DFT results

Crystal  Symmetry  System  Theory  Remark  Result
NbPt3S3Se5  P3m1, #156  -  GFN1-xTB (tight binding)  doubtful: this method may have relaxed the cell to another structure than the given one  electronic DOS in a window of about ±0.4 eV centered on the Fermi energy 0.809 states/eV per atom
orthorhombic CaVO3  -  -  DFT-PBEsol  -  total magnetic moment per atom 0.05 Bohr magnetons per atom
perchlorobenzene  P21/c, #14  -  PET-OMAD-S+D3(BJ) (machine-learned potential)  -  volume per atom 17.5 Å3/atom
Ti2Nb4Mo8AlAg  C2/m, #12  -1.6% uniaxial strain along [100]  hybrid DFT (HSE06)  -  volume per atom 15.9 Å3/atom
Ba2MnTeO6  P4/mmm, #123  P4/mmm order with 33% unlike pairs  hybrid DFT (HSE06)  -  computed E_g 0.00 eV
BaCuSi  P63/mmc  -  DFT (r2SCAN)  -  volume per atom 25.4 Å3/atom
BiO2  C2/c  +1% biaxial strain in the (001) plane  PET-MAD-S 1.6 (machine-learned potential)  -  strain energy E_s 1.389 meV/atom; mean in-plane normal stress in the tension-positive convention 1.584 GPa
CdZn3Se4  I-42m, #121  -  DFT-PBEsol  -  bulk modulus B_0 62 GPa